With RPBE on rev-vdW-DF2 geometries, we obtain for Re/1H-TaS2 free-standing monolayer with one S2 double vacancy, both S atoms of a column removed (one Re atom) (remark: the same calculation in r2SCAN+rVV10 missed its lab check) an energy relative to an adatom on the pristine sheet at its deepest site of -0.59 eV and an ETS for penetration vs. adatom on the pristine sheet of 2.00 eV.
With RPBE on r2SCAN+rVV10 geometries, we obtain for Re/1H-WS2 free-standing monolayer with one S2 double vacancy, both S atoms of a column removed (one Re atom) (remark: the same calculation in r2SCAN+rVV10 missed its lab check) an energy relative to an adatom on the pristine sheet at its deepest site of -2.82 eV and an ETS for penetration vs. adatom on the pristine sheet of 0.30 eV.
With HSE06+rVV10 on r2SCAN+rVV10 geometries, we obtain for one Re adatom on a free-standing one-layer h-BN sheet with a single B vacancy whose 3 rim atoms are O in place of the host atoms (remark: the same calculation in r2SCAN+rVV10 missed its lab check; the top is a crossing of two electronic states) an ETS for penetration vs. adatom on the pristine sheet of 2.07 eV.